DFT results

[optB88-vdW//rev-vdW-DF2] RuO4 adsorbed on Ru(0001) precovered with 5.9 CO per nm², 1.02 nm² cell (remark: the same calculation in rev-vdW-DF2 missed its lab check on clean surfaces; a pose with a barely broken bond is lower; an adsorbed state may be short-lived; it may split as it lands): adsorbate binding energy (negative = attractive) = -2.88 eV
[hybrid DFT (HSE06)] α-quartz SiO2 in P3221, P on Si's site next to a vacancy of O, charge 0, spin 1/2, about C1 symmetry, nucleus: O with 2 Si at 1.61 to 1.64 Å, 1.64 Å from the atom with the most spin, the lower in isotropic coupling's size of 2 such: oxygen-17 hyperfine interaction tensor eigenvalue closest to zero = -36.1 MHz, oxygen-17 hyperfine interaction tensor eigenvalue with the middle absolute value = -36.5 MHz, largest-magnitude principal value of the ¹⁷O hyperfine tensor = -44.3 MHz, core-polarization contribution to the ¹⁷O isotropic hyperfine coupling constant = 0.86 MHz
[HSE06 + Boltzmann transport with a constant mean free path] CaPd2Si2 (calcium palladium silicide) in I4/mmm, r2SCAN structure (remark: the same calculation in r2SCAN missed its lab check): 1/(e·abs(mean R_H)) at 295 K = 13.9 ×10²² cm⁻³, Hall mobility per nm of mean free path at 295 K = 0.402 cm2/V·s
[DFT (r2SCAN)] AlP (aluminum phosphide) in F-43m, (111) extrinsic stacking fault (remark: not checked against measurements): planar fault energy = 19.2 mJ/m², unrelaxed fault energy = 20.1 mJ/m²
[DFT (r2SCAN)] tetragonal P42/nmc HfO2 with La substituting 6.25% of the cation sites and charge-compensating vacancies on 1.56% of the O sites, clamped to the polar phase's (111) plane at +1% biaxial strain, in its own lowest orientation, one quasi-random Hf30La2O63 cell (remark: the same calculation in r2SCAN+rVV10 missed its lab check; the tetragonal cell is distorted, and is tetragonal only on average): direction-averaged clamped-strain static permittivity = 33.9, static relative permittivity perpendicular to the film plane, strain held fixed, 4-fold axis inclined about 55° to the normal = 26.6, smallest principal component of the clamped static dielectric tensor = 24.9, middle principal static relative permittivity at fixed strain = 29.8, largest principal static dielectric constant at fixed strain = 47.1
[DFT (r2SCAN)] amorphous In-Ga-Zn oxide (In:Ga:Zn = 1:4:1), O vacancy (charge +1; the missing O was bonded to 1 In and 2 Ga; nearest metals In at 1.4 Å, Ga at 1.8 Å, Ga at 3.2 Å, Ga at 3.3 Å and Ga at 3.4 Å) (remark: not checked against measurements; a learned potential made the glass; this form is never the stable one in HSE06): root-mean-square width of the entire electron spin resonance spectrum arising from indium, gallium and hydrogen hyperfine interactions = 201.3 mT, rms EPR linewidth ΔB_rms (whole pattern, In, Ga and H hyperfine structure, top-contributing nucleus left out) = 44.1 mT, spin-density participation ratio normalised to a cell of about 170 atoms = 0.047
[HSE06 on r²SCAN geometries] amorphous Ga2O3, O vacancy (charge +1; the missing O was bonded to 3 Ga; nearest metals Ga at 1.7 Å, Ga at 2.3 Å, Ga at 3.1 Å, Ga at 3.3 Å and Ga at 3.6 Å) (remark: not checked against measurements; a learned potential made the glass; this form is never the stable one in HSE06): root-mean-square width of the entire electron spin resonance spectrum arising from indium, gallium and hydrogen hyperfine interactions = 166.9 mT, rms EPR linewidth ΔB_rms (whole pattern, In, Ga and H hyperfine structure, top-contributing nucleus left out) = 3.1 mT, spin-density participation ratio normalised to a cell of about 180 atoms = 0.018
[DFT (r2SCAN)] Cu-Al compound Cu3Al in Pmmn, with the a axis shorter than b (remark: not checked against measurements): ballistic-limit conductance per cross-sectional area, current crossing the (001) plane = 0.933 ×10¹⁵ S/m², ballistic-limit conductance per cross-sectional area, current crossing the (100) plane = 1.05 ×10¹⁵ S/m², ballistic-limit conductance per cross-sectional area, current crossing the (010) plane = 0.942 ×10¹⁵ S/m², ballistic-limit conductance per cross-sectional area, current crossing the (110) plane = 0.997 ×10¹⁵ S/m², ballistic-limit conductance per cross-sectional area, current crossing the (101) plane = 1.01 ×10¹⁵ S/m², ballistic-limit conductance per cross-sectional area, current crossing the (011) plane = 0.959 ×10¹⁵ S/m²
[optB88-vdW on rev-vdW-DF2 geometries] bare Au(111), ordered monolayer of the thiol C8H18S (R-SH → RS* + ½ H2, R = octyl), 4.58 molecules per nm², 1 per cell (remark: not checked against measurements; noisy by about 0.05 eV; without the herringbone reconstruction): Φ_bare = 5.46 eV
[HSE06-D3(BJ)//r²SCAN+rVV10] amorphous Al2O3 surface with an OH density of 7.2 nm⁻², dicarbonyl(methylcyclopentadienyl)(nitrosyl)molybdenum adsorbed on a full inhibitor layer of aniline (bound by aniline + OH* → C6H6N* + H2O; 4.5 per nm²), 1.11 nm² cell (remark: not checked against measurements; one patch of a glass that a learned potential made; the slab has a lower form): energy change on adsorption of the intact molecule (negative if bound) = -0.64 eV
[r²SCAN+rVV10] 1,3-dimethylimidazol-2-ylidene adsorbed on diamond(100)-(2×1), with one H on each dimer atom, coverage 0.99 per nm², intact (remark: not checked against measurements): electronic adsorption energy ΔE_ads, exothermic negative = -0.53 eV
[PBE0-D3(BJ)/SMD//B3LYP-D4] B-O bond-breaking reaction of water with the borosilicate glass model BF2-OSi(OH)3 in aqueous solution, 3 further explicit waters, in pure water, associative path (remark: this method missed its lab check): Δ‡G at 25 °C (greatest increase from the reactants or any preceding local minimum) = 48.7 kJ mol⁻¹, log10 of the per-bond transition state theory rate in s⁻¹ at 25 °C in pure H2O = 4.3
[hybrid DFT (HSE06)] H_i near the SiO2/4H-SiC(1-100) interface, 1.8 Å into the amorphous SiO2 from interface 1, bonded to 1 O at charge +1, bonded to 1 O at charge -1 (remark: one site in one model): integrated spin density in charge state +1 = 0.00 μB, minimum bond length at the H atom (H–O bond), charge state +1 = 0.999 Å, IAO charge of the H atom, charge state +1 = 0.40 e
[r²SCAN+rVV10] wurtzite AlN with Li on 4.17% of the cation sites and Si on 8.33% of the cation sites, stress-free, one quasi-random Al42Si4Li2N48 cell: open-circuit LA velocity along c, v_L^D = 11.12 km s⁻¹
[harmonic transition-state theory on r²SCAN+rVV10//rev-vdW-DF2] reaction Cu(dmap)2* → Cu(dmap)* + dmap* on Al-terminated θ-CuAl2(001) precovered with 15.9 Al per nm², 1.83 nm² cell, dmap: 1-dimethylamino-2-propoxide (remark: the same calculation in rev-vdW-DF2 missed its lab check on clean surfaces' barriers; the surface itself rearranges; may be too fast, as any rise to the separated fragments isn't counted): common logarithm of the reaction probability per molecule striking the surface from the gas at 300 °C = 0.0
[transition-state theory on optB88-vdW//r²SCAN+rVV10 (no better than guessing on published processes)] dimerized Si(100) (2×1) with one Si-Cl bond on every dimer atom vs. a-SiO2 with [OH] = 4.1 nm⁻², initial uptake of AsH3 with no inhibitor, precursor at 10 Pa (remark: r2SCAN+rVV10 missed its lab check on sticking probabilities; first steps on ideal surfaces, not a film's selectivity; one patch of a glass that a learned potential made; the limits are for a further step that takes 1 s or no time; the slab has a lower form; this approach missed its lab check on selectivity): lower bound for the base-10 logarithm of the ratio of uptake rates on Cl-passivated Si versus SiO2 at 400 °C = 5.2, lower bound for the base-10 logarithm of the ratio of uptake rates on Cl-passivated Si versus SiO2 at 500 °C = 4.5, lower bound for the base-10 logarithm of the ratio of uptake rates on Cl-passivated Si versus SiO2 at 600 °C = 3.9, log₁₀ of the Cl-terminated Si to SiO2 uptake-rate ratio at 400 °C (upper limit) = 7.2, log₁₀ of the Cl-terminated Si to SiO2 uptake-rate ratio at 500 °C (upper limit) = 6.2, log₁₀ of the Cl-terminated Si to SiO2 uptake-rate ratio at 600 °C (upper limit) = 5.4